First-principles data

monoclinic (P21/c) HfO2 with Ca on 3.12% of the cation sites and W on 3.12% of the cation sites, stress-free, one quasi-random Hf30CaWO64 cell by HSE06 (remark: not checked against measurements) → shortest lattice parameter of the pseudocubic cell 5.133 Å, middle pseudocubic lattice parameter 5.176 Å, longest pseudocubic axis 5.306 Å